We ran r2SCAN on intermetallic La2Pd2Al3 (C2/m, monoclinic) and found that its enthalpy of formation is -0.78 eV atom⁻¹.

We ran r2SCAN on hafnium copper antimonide (Hf2CuSb3) (P-4m2, tetragonal) and found that its Sb 5p orbital occupancy per atom is 3.6 and its occupied Sb 5p band centre relative to E_F is -2.96 eV.

We ran r2SCAN on RaGe6N8 (Imm2) and found that its bulk modulus (K) is 133 GPa.

When SnAs2Te4 (R-3m, rhombohedral) is calculated with r²SCAN+rVV10, the mean Bader basin volume V_Bader of Sn is 24.3 Å3, the mean Bader basin volume V_Bader of As is 21.2 Å3 and the mean Bader basin volume V_Bader of Te is 34.2 Å3.

When PbTeF6 (P21/c) is calculated with r2SCAN, the splitting of the top two valence bands is 0.00 eV.

We ran r²SCAN+rVV10 on cesium iridium bromide (Cs3IrBr7) (P4/mbm, tetragonal) and found that its energy above the hull (EAH) is 45 meV per atom, its cohesion energy is 3.13 eV atom⁻¹, its density is 4.83 g cm⁻³ and its ΔH_f (incl. SOC) is -1.298 eV atom⁻¹.

When ZrMnAu4 (P4/mmm) is calculated with r²SCAN + spin-orbit coupling, the magneto-crystalline anisotropy energy density K_MCA is 1.78 MJ/m³, the magnetic anisotropy ΔE is 1.2 meV per magnetic atom, the μ₀H_K is 11 T, the magnetic hardness parameter is 3.62, the theoretical maximum energy product is 34 kJ/m³ and the spin contribution to the magnetization is 0.41 T.

We ran r2SCAN on strontium osmium oxide (Sr3Os2O10) (C2/m, monoclinic) and found that its splitting of the top two valence bands is 0.92 eV.

When Mo3WSe4S4 (P3m1, trigonal) is calculated with r²SCAN+rVV10 shifted to the HSE06 gap, the static refractive index n(0) is 3.54, the electronic dielectric constant is 12.5, the index of refraction at 589 nm is 4.51, the long-wavelength refractive-index anisotropy is 0.770, the birefringence Δn at 589 nm is 1.695 and the photon energy at which the direct absorption coefficient reaches 1 μm⁻¹ is 1.85 eV.

We ran r2SCAN on yttrium silver sulfide (Y6Ag2S) (P2_1/c, monoclinic) and found that its minimum Y–S interatomic distance is 2.72 angstrom and its minimum Y–Ag interatomic distance is 2.97 angstrom.

We ran r²SCAN+U on PuPO4 (P21/c) and found that its phosphorus electric field gradient (V_zz) is -0.88 ×10²¹ V/m² and its P-site field-gradient asymmetry parameter is 0.40.

When barium palladium silver antimonide (Ba2Pd4AgSb3) (P-4m2, tetragonal) is calculated with r2SCAN, the barium electric field gradient (V_zz) is -1.50 ×10²¹ V/m², the Ba-site field-gradient asymmetry parameter is 0.95, the magnitude of the Ba quadrupole coupling constant is 8.58 MHz, the position of the highest-frequency peak in the barium NQR spectrum is 4.89 MHz, the silver electric field gradient (V_zz) is 7.14 ×10²¹ V/m² and the Ag-site field-gradient asymmetry parameter is 0.00.

When LaNiAl9 (P63/mmc) is calculated with r2SCAN, the V/N is 17.6 Å3/atom.

We ran r2SCAN on lanthanum nickel aluminum germanide (La2NiAl7Ge4) (P-42_1m, tetragonal) and found that its V/N is 19.6 Å3/atom.

We ran r2SCAN on Rh3Sc3Ge2As (P-62m, hexagonal) and found that its reflectance at 450 nm is 47 %, its reflectance at 550 nm is 41 %, its reflectance at 633 nm is 45 % and its reflectance at 650 nm is 46 %.

We ran r²SCAN+rVV10 on In2Cs3I5Br2 (I4/mmm, tetragonal) and found that its bare conduction-electron plasma energy E_p is 2.40 eV, its minimum unscreened ħω_p over polarizations is 0.18 eV, its lowest-energy plasmon is 1.43 eV, its interband absorption onset energy is 2.35 eV, its extent of the optically clear region above the plasmon energy is 0.93 eV and its α_s (opaque sample) is 73 %.

When strontium gold phosphide (Sr3Au4P2) (C2/m, monoclinic) is calculated with r2SCAN, the interband part of Im ε(ω) at a photon energy of 0.5 eV is 4.9, the interband part of Im ε(ω) at a photon energy of 0.75 eV is 3.4, the interband part of Im ε(ω) at a photon energy of 1 eV is 3.0, the interband part of Im ε(ω) at a photon energy of 1.25 eV is 3.6, the interband part of Im ε(ω) at a photon energy of 1.5 eV is 4.9 and the interband part of Im ε(ω) at a photon energy of 2 eV is 15.

We ran r2SCAN on FePd4Cu3 (C2/m) and found that its μ_0M is 0.43 T and its spin polarization of the density of states at the Fermi level is -35 %.

When C6H4N2O (P2_1/c, monoclinic) is calculated with r²SCAN+rVV10 shifted to the HSE06 gap, the photon energy at which the direct absorption coefficient reaches 1 μm⁻¹ is 3.43 eV, the computed absorption onset relative to the band gap is 0.06 eV, the photon energy at which the direct absorption coefficient reaches 10 μm⁻¹ is 3.45 eV, the α at 589 nm (direct transitions only) is 0.00 per μm and the ideal solar cell efficiency for a 0.5 μm thick absorber with direct absorption only is 1.5 %.

When tungsten diboride (WB2) (R-3m, rhombohedral) is calculated with r2SCAN, the average interband dielectric loss factor ε″ over the 800–2500 nm band is 28.

When titanium telluride (Ti5Te4) (I4/m, tetragonal) is calculated with r2SCAN, the elastic constant C16 is -2.1 GPa.

When lanthanum aluminum oxide (LaAl3O6) (C2/c, monoclinic) is calculated with r²SCAN + spin-orbit coupling, the hole-band spin splitting is 0.00 meV, the spin-splitting parameter α of the valence band is 0.00 eV Å, the spin-orbit-induced spin splitting in the conduction band is 0.00 meV and the k-linear conduction-band spin-splitting coefficient is 0.00 eV Å.

We ran r²SCAN+U on manganese protactinium oxide (Mn2PaO6) (I4/mmm, tetragonal) and found that its interband part of Im ε(ω) at a photon energy of 3 eV is 2.9 and its interband part of Im ε(ω) at a photon energy of 5 eV is 5.6.

When Ir4Sr2GeSb3 (P-4m2, tetragonal) is calculated with r2SCAN, the bare conduction-electron plasma energy E_p is 3.54 eV, the minimum unscreened ħω_p over polarizations is 1.59 eV, the lowest-energy plasmon is 16.52 eV, the quasi-static Q_LSPR (−ε_1/ε_2) at 633 nm is 0.26, the α_s (opaque sample) is 44 % and the daylight transmittance of a 10 nm film is 38 %.